DFT results

formula, case, method, remark, Fermi-contact hyperfine coupling a for silicon-29 [MHz], b(²⁹Si) (A∥ = a + 2b) [MHz]
Si, "C–vacancy defect pair (C_Si–V_Si), charge -1, spin 1/2, about Cs symmetry, nucleus: Si with 4 Si at 2.34 to 2.38 Å, 5.91 Å from the atom with the most spin, mean of 2 alike", r²SCAN on HSE06 geometries, the isotropic part lacks core polarization, -19.9, -3.54
4H-SiC, "B–O defect pair (B_C–O_C), 4H polytype, charge 0, spin 1/2, on the hexagonal site of C and the quasi-cubic site of C, about Cs symmetry, nucleus: Si with 4 C at 1.86 to 1.90 Å, 3.09 Å from the atom with the most spin, mean of 2 alike", HSE06, the isotropic part lacks core polarization, -27.6, -1.13